Calculated properties

GeSb₂Te₄ in R3m, #160 was studied in PET-MAD-S 1.6 (machine-learned potential) (remark: doubtful: it includes the strain energy of another functional's geometry), where its formation energy equals -0.1 eV per atom. Experiment gives GeSb2Te4 (phase not stated) a formation enthalpy of -92 kJ/mol, or -0.136 eV/atom.

ScCo2Si2 in I4/mmm was studied in LDA, where its density of states within about 0.2 eV of the Fermi level equals 0.528 states/eV per atom.

the Hf₃CoPd₂Ge₃ (010) surface in Amm2, #38 (11.8-Å-thick slab) was studied in MACE-MPA-0 (machine-learned potential), where its surface energy equals 2.0 J/m².

Within PW91, the bcc Au (110) surface (11.7-Å-thick slab) is found to have a density of states within about 0.2 eV of the Fermi level of 0.302 states/eV per atom.

Within PBE+D3(BJ), a substitutional Si impurity at the In site (Si(In)) (next to 1 In and 3 Se) in ordered InSe₀.₅S₀.₅ in P6̄m2, #187 (doped with 6.25% silicon and biaxially strained by +0.8% in the (0001) plane) (remark: doubtful) is found to have a net spin moment of the cell of 0.308 μB and a largest spin moment on one atom of 0.028 μB.

Within PBEsol, the WC-type NbN (112̄0) surface (11.8-Å-thick slab) is found to have a work function of 4.1 eV. In experiments on NbN (phase not stated), the work function is 3.92 eV.

the ordered Hf₀.₅Ti₀.₅O₂ (010) surface in P2₁/m, #11 (5.5-Å-thick slab) was studied in PBE, where its ionization potential equals 7.3 eV.

Hg2MnReO6 in Fm-3m was studied in optB88-vdW (remark: not the ground state; doubtful: it includes the strain energy of another functional's geometry), where its energy of mixing from HgReO3 and HgMnO3 in the Pm-3m structure equals -47.67 meV/atom.

A substitutional Pb impurity at the In site (Pb(In)) in K₂NaInP₂ in C2/c, #15 (on 1 of 4 sublattice sites) was studied in PBE+D3(BJ) (remark: doubtful: it includes the strain energy of another functional's geometry), where its substitution energy equals 1.2 eV.

Within PW91, the InN (101̄0) surface (9.3-Å-thick slab) (remark: doubtful: it includes the strain energy of another functional's geometry) is found to have a surface energy of 1.2 J/m².

Within HSE03, ordered Si₁.₅Ge₀.₅C in C222₁, #20 is found to have a calculated smallest direct gap of 0.789 eV.

Within HSEsol, the HgSO₄ (100) surface in Pmn2₁, #31 (16.4-Å-thick slab) is found to have a calculated smallest direct gap of 3.594 eV.

GaBNSb in P3m1 was studied in PBE+D2, where its density of states within about 0.2 eV of the Fermi level equals 0.128 states/eV per atom.

The (10-10) surface of wurtzite GaN in P63mc (8.4 Å film) was studied in HSE06@PBE, where its ionization potential equals 6.5 eV. As measured, GaN (P63mc) has an ionisation energy of 7.5 eV (p-type; sum of electron affinity and band gap).

ordered Ge₀.₅Si₀.₅O₂ in P2₁, #4 was studied in PBEsol, where its volume equals 15 Å³ per atom.

Within GLLB-SC, matlockite-type SrFBr in P4/nmm, #129 is found to have a calculated band gap of 8.9 eV.

Within HSEsol, ScInN2 in P3m1 is found to have a calculated band gap of 2.5 eV.

K₂Na₃Ag₃Se₄ in Cm, #8 was studied in PBE, where its volume equals 29 Å³ per atom.

The (11-20) surface of LaYO3 in P3m1 (7.6 Å film) was studied in PBEsol, where its mean distance to the nearest neighbour equals 2.209 Å, its distance between the film's outermost nuclei equals 5.931 Å and its shortest distance between two atoms equals 2.133 Å.

Within PET-OMat-S (machine-learned potential), the NbCu (101̄0) surface in P6₃/mmc, #194 (10.3-Å-thick slab) is found to have a surface energy of 1.1 J/m².

Co₂CrFe₃O₈ in R3̄m, #166 was studied in PBE (remark: not the ground state), where its density of states within about 0.4 eV of the Fermi level equals 0.644 states/eV per atom, its spin polarisation near the Fermi level equals -77.25 %, its largest spin moment on one atom equals 2.730 μB and its energy of mixing from CoFe2O4 and CoCr2O4 in the Fd-3m structure equals -0.512 meV/atom.

The (110) surface of α-WB in I41/amd (5.5 Å film) was studied in PBE, where its density of states within about 0.4 eV of the Fermi level equals 0.434 states/eV per atom.

The (100) surface of AlGa2PAs2 in Imm2 (8.0 Å film) was studied in PBE, where its electron affinity equals 4.0 eV.

A two-dimensional (2D) nanosheet of Pb₃GeSSe₂Te was studied in PBEsol, where its calculated band gap equals 0.9 eV.

Within PBEsol, PbSi2GeSn2 in P3m1 is found to have a density of 5.597 g/cm³, a mean distance to the nearest neighbour of 2.630 Å, a lattice constant a of 4.308 Å, a lattice constant c of 10.59 Å, a mean distance from Si to its 4 nearest neighbours of 2.628 Å and a mean distance from Pb to its 4 nearest neighbours of 2.676 Å.

Within PET-OMat-S (machine-learned potential), the (111) surface of Co in Fm-3m (6.1 Å film) is found to have a surface energy of 2.1 J/m². Measurements on Co (Fm-3m) find a mean surface energy of 1.95 J/m² (solid at melting point).

Within PW91, the Ti₂WSi₆ (100) surface in C2/m, #12 (8.1-Å-thick slab) is found to have a density of states within about 0.2 eV of the Fermi level of 0.468 states/eV per atom.

LaOH in P4/nmm, #129 was studied in MACE-MPA-0 (machine-learned potential), where its formation energy equals -2.4 eV per atom.

the PdNiSeTe (112̄0) surface in P3m1, #156 (7.9-Å-thick slab) was studied in PBE, where its calculated band gap equals 0.0 eV.

Within PBE, Pt₃NiGe₂Si₂ in Pm, #6 is found to have a volume of 15 Å³ per atom.

PtCu5 in P-3m1 was studied in PET-OMat-S (machine-learned potential), where its volume equals 13 Å³ per atom.

A sheet of 1T-PtSe2 in P-3m1 (1 layer) was studied in PBE, where its electron affinity equals 4.3 eV.